Computed values

r2SCAN+rVV10 shifted to the HSE06 gap gives K2CdZrSe4 in P2/m, No. 10 a calculated absorption onset relative to the band gap of 0.17 eV, a threshold energy for direct absorption of 10 per micrometer of 2.41 eV, a direct absorption coefficient at 589 nm of 1.8 per μm and a η_max of an ideal 0.5 μm thick solar cell (direct transitions only) of 23.4 %. r2SCAN+rVV10 gives BaPb4S5 in Immm, No. 71 a V_zz(Ba) of -7.45 ×10²¹ V/m², a Ba quadrupolar asymmetry parameter η_Q of 0.70, an unsigned quadrupole coupling constant (QCC) of Ba of 42.5 MHz and a highest zero-field quadrupole resonance frequency of the Ba nuclei of 22.9 MHz.